Simulation summary

According to r²SCAN, Ti2Ir3In2 (space group R-3m) has a per-atom electron population of the occupied In(5p) states of 2.2 and a band center ε_5p − EF of occupied In states of -3.62 eV.
According to r²SCAN, cubic BBiPd3 (space group Pm-3m) has a per-atom electron population of the occupied Pd(4d) states of 9.2, a band center ε_4d − EF of occupied Pd states of -3.08 eV, a per-atom electron population of the occupied B(2p) states of 2.4, a band center ε_2p − EF of occupied B states of -4.15 eV, a per-atom electron population of the occupied Bi(6s) states of 1.9 and a band center ε_6s − EF of occupied Bi states of -10.32 eV.
At the r²SCAN level, rhombohedral CoIr2Pd (space group R-3m) shows a per-atom electron population of the occupied Co(3d) states of 7.6, a band center ε_3d − EF of occupied Co states of -2.91 eV, a per-atom electron population of the occupied Ir(5d) states of 7.9, a band center ε_5d − EF of occupied Ir states of -3.46 eV, a per-atom electron population of the occupied Pd(4d) states of 9.2 and a band center ε_4d − EF of occupied Pd states of -3.10 eV.
At the r²SCAN level, tetragonal Al3GaPt4Sr2 (space group P-4m2) shows a per-atom electron population of the occupied Al(3p) states of 2.2 and a band center ε_3p − EF of occupied Al states of -3.37 eV.
According to r²SCAN, orthorhombic Cr5GaRh6 (space group Immm) has a per-atom electron population of the occupied Ga(4p) states of 2.3 and a band center ε_4p − EF of occupied Ga states of -3.73 eV.
At the r²SCAN level, Sr4AgIn12 (space group Im-3m) shows a per-atom electron population of the occupied Ag(4d) states of 9.7, a band center ε_4d − EF of occupied Ag states of -5.14 eV, a per-atom electron population of the occupied In(5s) states of 1.3, a band center ε_5s − EF of occupied In states of -5.06 eV, a per-atom electron population of the occupied In(5p) states of 2.2 and a band center ε_5p − EF of occupied In states of -2.41 eV.
At the r²SCAN level, LiNbO3-type GeO3Zn shows a per-atom electron population of the occupied Zn(3d) states of 9.9, a DOS-weighted average of E − E_VBM over occupied Zn 3d states of -4.25 eV, a per-atom electron population of the occupied Ge(4s) states of 0.6, a DOS-weighted average of E − E_VBM over occupied Ge 4s states of -8.12 eV, a per-atom electron population of the occupied Ge(4p) states of 1.0 and a DOS-weighted average of E − E_VBM over occupied Ge 4p states of -5.25 eV.
At the r2SCAN+rVV10 level, La4Br5Cl (space group C2/m) shows a per-atom electron population of the occupied La(5d) states of 2.1, a band center ε_5d − EF of occupied La states of -2.85 eV, a per-atom electron population of the occupied La(4f) states of 0.2, a band center ε_4f − EF of occupied La states of -2.32 eV, a per-atom electron population of the occupied Br(4p) states of 5.2 and a band center ε_4p − EF of occupied Br states of -5.44 eV.
According to r²SCAN, Ti3Ni2Pd2P4 (space group Pm) has a per-atom electron population of the occupied P(3p) states of 3.8 and a band center ε_3p − EF of occupied P states of -4.67 eV.
At the r2SCAN+rVV10 level, monoclinic AuCsSSe2 (space group C2/c) shows a per-atom electron population of the occupied S(3p) states of 4.3 and a DOS-weighted average of E − E_VBM over occupied S 3p states of -3.25 eV.
According to r²SCAN, hexagonal Co7Th2 has a per-atom electron population of the occupied Th(6d) states of 3.2, a band center ε_6d − EF of occupied Th states of -2.99 eV, a per-atom electron population of the occupied Th(5f) states of 0.7, a band center ε_5f − EF of occupied Th states of -1.79 eV, a per-atom electron population of the occupied Co(3d) states of 7.8 and a band center ε_3d − EF of occupied Co states of -2.32 eV.
According to r²SCAN, hexagonal CaInMg (space group P63/mmc) has a per-atom electron population of the occupied In(5s) states of 1.6, a band center ε_5s − EF of occupied In states of -5.49 eV, a per-atom electron population of the occupied In(5p) states of 3.6 and a band center ε_5p − EF of occupied In states of -1.57 eV.
At the r2SCAN+rVV10 level, tetragonal BaPV (space group P4/nmm) shows a per-atom electron population of the occupied Ba(5p) states of 6.0, a band center ε_5p − EF of occupied Ba states of -14.20 eV, a per-atom electron population of the occupied V(3d) states of 4.0, a band center ε_3d − EF of occupied V states of -1.82 eV, a per-atom electron population of the occupied P(3p) states of 4.3 and a band center ε_3p − EF of occupied P states of -3.56 eV.
At the r²SCAN level, hexagonal C2SeTeY4 (space group P-6m2) shows a per-atom electron population of the occupied Y(4d) states of 1.9, a per-atom electron population of the occupied C(2p) states of 3.4, a band center ε_2p − EF of occupied C states of -1.56 eV, a per-atom electron population of the occupied Te(5s) states of 1.6, a band center ε_5s − EF of occupied Te states of -11.42 eV and a per-atom electron population of the occupied Te(5p) states of 4.6.
According to r2SCAN+U+rVV10, monoclinic Ba2Br6Mn (space group P21/c) has a per-atom electron population of the occupied Ba(5p) states of 6.0, a DOS-weighted average of E − E_VBM over occupied Ba 5p states of -11.76 eV, a per-atom electron population of the occupied Mn(3d) states of 5.2, a DOS-weighted average of E − E_VBM over occupied Mn 3d states of -3.12 eV, a per-atom electron population of the occupied Br(4p) states of 5.7 and a DOS-weighted average of E − E_VBM over occupied Br 4p states of -1.80 eV.
According to r²SCAN, La2Rh4Ge3P (space group P-4m2) has a per-atom electron population of the occupied Ge(4s) states of 1.4, a band center ε_4s − EF of occupied Ge states of -9.19 eV, a per-atom electron population of the occupied Ge(4p) states of 2.7, a band center ε_4p − EF of occupied Ge states of -3.43 eV, a per-atom electron population of the occupied P(3p) states of 3.5 and a band center ε_3p − EF of occupied P states of -4.16 eV.
According to r²SCAN, tetragonal Au4In2Rb (space group I4/mcm) has a per-atom electron population of the occupied Rb(4p) states of 6.0, a band center ε_4p − EF of occupied Rb states of -12.10 eV, a per-atom electron population of the occupied Au(5d) states of 9.7, a band center ε_5d − EF of occupied Au states of -4.59 eV, a per-atom electron population of the occupied In(5s) states of 1.4 and a band center ε_5s − EF of occupied In states of -5.73 eV.
According to r²SCAN, K2AgCl2F2 (space group Cmce) has a per-atom electron population of the occupied K(3p) states of 6.0, a DOS-weighted average of E − E_VBM over occupied K 3p states of -12.03 eV, a per-atom electron population of the occupied Ag(4d) states of 9.4, a DOS-weighted average of E − E_VBM over occupied Ag 4d states of -3.03 eV, a per-atom electron population of the occupied Cl(3p) states of 5.6 and a DOS-weighted average of E − E_VBM over occupied Cl 3p states of -1.94 eV.
According to r2SCAN+U, ZnNi2TeO6 (space group Pnnm) has a per-atom electron population of the occupied Te(5p) states of 1.2, a DOS-weighted average of E − E_VBM over occupied Te 5p states of -5.88 eV, a per-atom electron population of the occupied O(2p) states of 5.2 and a DOS-weighted average of E − E_VBM over occupied O 2p states of -3.16 eV.
According to r2SCAN+rVV10, Y6RuTe5 (space group C2/m) has a per-atom electron population of the occupied Te(5p) states of 4.6 and a band center ε_5p − EF of occupied Te states of -4.02 eV.
At the r²SCAN level, cubic GaIr2Ni (space group Fm-3m) shows a per-atom electron population of the occupied Ir(5d) states of 8.1, a band center ε_5d − EF of occupied Ir states of -3.30 eV, a per-atom electron population of the occupied Ni(3d) states of 8.6, a band center ε_3d − EF of occupied Ni states of -2.55 eV, a per-atom electron population of the occupied Ga(4s) states of 1.2 and a band center ε_4s − EF of occupied Ga states of -8.12 eV.
At the r²SCAN level, orthorhombic AuCrS3Sn (space group Cmcm) shows a per-atom electron population of the occupied Sn(5p) states of 1.9, a per-atom electron population of the occupied S(3p) states of 4.7 and a DOS-weighted average of E − E_VBM over occupied S 3p states of -3.54 eV.
According to r²SCAN, monoclinic Ba2InPt6Si (space group C2/m) has a per-atom electron population of the occupied Ba(5p) states of 6.0, a band center ε_5p − EF of occupied Ba states of -13.22 eV, a per-atom electron population of the occupied Pt(5d) states of 9.2, a band center ε_5d − EF of occupied Pt states of -2.96 eV, a per-atom electron population of the occupied In(5s) states of 1.3 and a band center ε_5s − EF of occupied In states of -6.30 eV.
According to r²SCAN, KHoMo2O8 (space group Pbcn) has a per-atom electron population of the occupied O(2p) states of 4.8 and a DOS-weighted average of E − E_VBM over occupied O 2p states of -2.05 eV.
According to r²SCAN, rhombohedral Ba3MoO6 (space group R-3) has a per-atom electron population of the occupied Ba(5p) states of 5.9, a DOS-weighted average of E − E_VBM over occupied Ba 5p states of -10.60 eV, a per-atom electron population of the occupied Mo(4d) states of 3.4, a DOS-weighted average of E − E_VBM over occupied Mo 4d states of -3.58 eV, a per-atom electron population of the occupied O(2p) states of 5.1 and a DOS-weighted average of E − E_VBM over occupied O 2p states of -1.59 eV.
According to r2SCAN+rVV10, rhombohedral BiCe3Rb4S8 (space group R-3m) has a per-atom electron population of the occupied Rb(4p) states of 6.0, a DOS-weighted average of E − E_VBM over occupied Rb 4p states of -11.86 eV, a per-atom electron population of the occupied Ce(5d) states of 1.7, a per-atom electron population of the occupied Ce(4f) states of 1.2, a DOS-weighted average of E − E_VBM over occupied Ce 4f states of -0.31 eV and a per-atom electron population of the occupied Bi(6s) states of 2.0.
According to r²SCAN, monoclinic CoNaNbS3 (space group P21/m) has a per-atom electron population of the occupied Co(3d) states of 7.7, a band center ε_3d − EF of occupied Co states of -2.46 eV, a per-atom electron population of the occupied Nb(4d) states of 4.0, a per-atom electron population of the occupied S(3p) states of 4.7 and a band center ε_3p − EF of occupied S states of -4.14 eV.
According to r2SCAN+rVV10, tetragonal Br4K2O2Os (space group I4/mmm) has a per-atom electron population of the occupied Br(4p) states of 5.4 and a DOS-weighted average of E − E_VBM over occupied Br 4p states of -1.94 eV.
According to r2SCAN+rVV10, triclinic C2F6O3 (space group P-1) has a per-atom electron population of the occupied C(2p) states of 1.1, a DOS-weighted average of E − E_VBM over occupied C 2p states of -7.81 eV, a per-atom electron population of the occupied O(2p) states of 4.0, a DOS-weighted average of E − E_VBM over occupied O 2p states of -3.43 eV, a per-atom electron population of the occupied F(2p) states of 5.3 and a DOS-weighted average of E − E_VBM over occupied F 2p states of -4.38 eV.
At the r²SCAN level, tetragonal GaNiRhZr (space group I-4m2) shows a per-atom electron population of the occupied Ga(4s) states of 1.2, a band center ε_4s − EF of occupied Ga states of -7.46 eV, a per-atom electron population of the occupied Ga(4p) states of 2.4 and a band center ε_4p − EF of occupied Ga states of -3.50 eV.
According to r2SCAN+rVV10, monoclinic Ba4Bi5Sn2 (space group P2/m) has a per-atom electron population of the occupied Bi(6s) states of 1.9, a band center ε_6s − EF of occupied Bi states of -10.64 eV, a per-atom electron population of the occupied Bi(6p) states of 3.8 and a band center ε_6p − EF of occupied Bi states of -2.10 eV.
According to r²SCAN, orthorhombic Au2Ga3Mg8 (space group Cmmm) has a per-atom electron population of the occupied Au(5d) states of 9.8, a band center ε_5d − EF of occupied Au states of -5.27 eV, a per-atom electron population of the occupied Ga(4s) states of 1.6, a band center ε_4s − EF of occupied Ga states of -6.07 eV, a per-atom electron population of the occupied Ga(4p) states of 3.3 and a band center ε_4p − EF of occupied Ga states of -2.42 eV.